First-principles data

r2SCAN meta-GGA predicts that OsO4 in No. 15 has a total magnetic moment per atom of 0.00 μB per atom.
DFT (PBE) predicts that RbGd2AsS2 in No. 194 has a total magnetic moment per atom of 0.00 μB per atom.
r2SCAN meta-GGA gives Cu3Zn2In3S8 in P-4 a total magnetic moment per atom of 0.00 μB per atom.
DFT (PBE) predicts that Cs4TiSe4 in P42/nmc has a total magnetic moment per atom of 0.00 μB per atom.
r2SCAN meta-GGA predicts that EuSi(BO3)2 in No. 148 (remark: the magnetic order is undecided) has a total magnetic moment per atom of 0.70 μB per atom.
r2SCAN meta-GGA predicts that Lu2GaNbO6 in No. 14 has a total magnetic moment per atom of 0.00 μB per atom.
DFT (PBE) gives K2PtO2 in No. 71 a total magnetic moment per atom of 0.00 μB per atom.
r2SCAN meta-GGA predicts that TlCr2V3S8 in No. 8 has a total magnetic moment per atom of 0.29 μB per atom.